Simulation summary

ωB97M-V/SMD//B3LYP-D4 with no outer waters gives aqueous C4H6NO4⁻ (singlet, protonated at amine N; ligand, in any protonation state: L-aspartate) an intrinsic atomic orbital charge on the most negative donor atom of -0.75 e and an intrinsic atomic orbital charge on the most positive H of 0.375 e.